Calculated properties

LuTaO4 in P-4m2; r2SCAN meta-GGA; energy of formation -3.33 eV per atom
BrClHf<sub>2</sub>N<sub>2</sub> in No. 25; DFT (PBE) (remark: doubtful: it includes the strain energy of another functional's geometry); energy of formation -1.80 eV per atom
AgMo in No. 166; DFT (PBEsol); energy of formation 0.49 eV per atom
GaIn<sub>3</sub>P<sub>4</sub> in No. 217; DFT (PBE); energy of formation 0.17 eV per atom
LuLaTa2O8 in P2; r2SCAN meta-GGA (remark: doubtful: it includes the strain energy of another functional's geometry); energy of formation -3.49 eV per atom
GaPb<sub>2</sub> in No. 139; MACE-MPA-0 (machine-learned potential); energy of formation 0.05 eV per atom
NbTi2MoC4 in Cmm2; DFT-LDA; energy of formation -0.20 eV per atom
Al3P2Sb in P3m1; r2SCAN+D3(BJ); energy of formation -0.47 eV per atom
N<sub>2</sub>OSiTi in No. 9; SevenNet-0 (machine-learned potential); energy of formation -1.77 eV per atom
Ag<sub>3</sub>Cd<sub>3</sub>Sn<sub>2</sub> in No. 25; r2SCAN+rVV10 (remark: doubtful: it includes the strain energy of another functional's geometry); energy of formation 0.07 eV per atom
In2TeSe in R3m; PBE+D3; energy of formation -0.44 eV per atom
vanadium-gallium (V<sub>3</sub>Ga) in No. 65; revPBE (remark: doubtful: it includes the strain energy of another functional's geometry); energy of formation -0.06 eV per atom
NbS<sub>5</sub>Ta in No. 38; RPBE (remark: doubtful: it includes the strain energy of another functional's geometry); energy of formation -0.61 eV per atom
Cd2ZnTe3 in Cm; BLYP+D3; energy of formation -0.42 eV per atom
zinc-blende vanadium mononitride; DFT-LDA (remark: doubtful); energy of formation -1.18 eV per atom [experiment: VN (Fm-3m): formation enthalpy = -217.2 kJ/mol (298 K)]
SSe<sub>3</sub>W<sub>2</sub> in No. 187, P-6m2 order with 15% unlike pairs; PET-OMat-S+D3(BJ) (machine-learned potential); energy of formation -0.65 eV per atom
CdHgTe<sub>3</sub>Zn in No. 156; r2SCAN meta-GGA; energy of formation -0.42 eV per atom
La<sub>2</sub>NiO<sub>6</sub>Si in No. 123; DFT (PBE) (remark: not the ground state; doubtful: it includes the strain energy of another functional's geometry); energy of formation -2.66 eV per atom
Ag<sub>3</sub>In in No. 187; DFT-LDA (remark: doubtful: it includes the strain energy of another functional's geometry); energy of formation 0.09 eV per atom
FeCo3S8 in R-3; DFT (PBEsol); energy of formation -0.56 eV per atom
HfO<sub>9</sub>Sr<sub>3</sub>Zr<sub>2</sub> in No. 123; r2SCAN meta-GGA; energy of formation -3.64 eV per atom
Li3Zn2Bi2 in C2/m; DFT (PBEsol); energy of formation -0.30 eV per atom
InGa3P3Sb in Pmm2; DFT (PBE); energy of formation -0.26 eV per atom
B<sub>2</sub>MgO<sub>6</sub>Ti in No. 148; DFT (PBEsol); energy of formation -2.78 eV per atom